With r2SCAN on HSE06 geometries, we obtain for the Nb–Si complex (Nb_Zr–Si_Zr) in baddeleyite (ZrO₂) (charge 0, spin 1/2, about C1 symmetry, nucleus: Zr with 7 O at 2.03 to 2.36 Å, 3.5 Å from the atom with the most spin) (remark: not checked against measurements) a C_Q(⁹¹Zr) of -51.3 MHz.